We ran r2SCAN+U on the lead titanium oxide Pb$_5$Ti$_5$O$_{14}$ in P1, #1 and found that its elastic constant (C11) is 106 GPa, its elastic constant (C12) is 49.3 GPa, its elastic constant (C13) is 65.3 GPa, its elastic constant (C22) is 174 GPa, its elastic constant (C23) is 62.1 GPa and its elastic constant (C33) is 207 GPa.

When Sr$_3$AgSn$_3$ intermetallic in C2/m, #12 is calculated with DFT-r2SCAN, the elastic constant (C44) is 31.4 GPa, the elastic constant (C55) is 26.2 GPa, the elastic constant (C66) is 22.7 GPa, the elastic constant (C15) is 4.7 GPa, the elastic constant (C25) is 2.0 GPa and the elastic constant (C35) is 3.0 GPa.

When Y8AgGe5 in I-4 is calculated with DFT-r2SCAN, the elastic constant (C16) is -10.1 GPa.

When TiCoRuZn intermetallic in P4mm, #99 is calculated with DFT-r2SCAN, the elastic constant (C11) is 297 GPa, the elastic constant (C12) is 120 GPa, the elastic constant (C13) is 127 GPa, the elastic constant (C33) is 271 GPa, the elastic constant (C44) is 86.5 GPa and the elastic constant (C66) is 123 GPa.

When Y5CoTe4 in I4/m is calculated with r2SCAN+rVV10, the elastic constant (C11) is 100 GPa, the elastic constant (C12) is 30.2 GPa, the elastic constant (C13) is 23.6 GPa, the elastic constant (C33) is 151 GPa, the elastic constant (C44) is 27.4 GPa and the elastic constant (C66) is 35.4 GPa.

We ran r2SCAN+rVV10 on the manganese niobium selenide Mn$_2$NbSe$_6$ in C2/m, #12 and found that its elastic constant (C11) is 43.2 GPa, its elastic constant (C12) is 13.2 GPa, its elastic constant (C13) is 29.8 GPa, its elastic constant (C22) is 103 GPa, its elastic constant (C23) is 23.0 GPa and its elastic constant (C33) is 74.4 GPa.

When CaSn(PO4)2 in C2/m is calculated with DFT-r2SCAN, the elastic constant (C11) is 121 GPa, the elastic constant (C12) is 52.3 GPa, the elastic constant (C13) is 32.2 GPa, the elastic constant (C22) is 242 GPa, the elastic constant (C23) is 64.8 GPa and the elastic constant (C33) is 127 GPa.

We ran DFT-r2SCAN on SmNi2B2 in #15 and found that its elastic constant (C46) is -16.8 GPa.

When RuO2 in Pbcn is calculated with DFT-r2SCAN, the elastic constant (C11) is 265 GPa, the elastic constant (C12) is 214 GPa, the elastic constant (C13) is 206 GPa, the elastic constant (C22) is 423 GPa, the elastic constant (C23) is 199 GPa and the elastic constant (C33) is 404 GPa.

We ran r2SCAN+rVV10 on Se (selenium) in C222$_1$, #20 and found that its elastic constant (C11) is 40.5 GPa, its elastic constant (C12) is 2.7 GPa, its elastic constant (C13) is -0.3 GPa, its elastic constant (C22) is 18.9 GPa, its elastic constant (C23) is 17.7 GPa and its elastic constant (C33) is 25.3 GPa.

When the iridium platinum copper boride Ir$_3$PtCu$_2$B$_3$ in Amm2, #38 is calculated with DFT-r2SCAN, the elastic constant (C44) is 73.4 GPa, the elastic constant (C55) is 97.7 GPa and the elastic constant (C66) is 97.2 GPa.

We ran r2SCAN+rVV10 on the vanadium telluride VTe$_3$ in P2$_1$/m, #11 and found that its elastic constant (C44) is 17.9 GPa, its elastic constant (C55) is 9.5 GPa, its elastic constant (C66) is 6.0 GPa, its elastic constant (C15) is -3.0 GPa, its elastic constant (C25) is -2.6 GPa and its elastic constant (C35) is -0.1 GPa.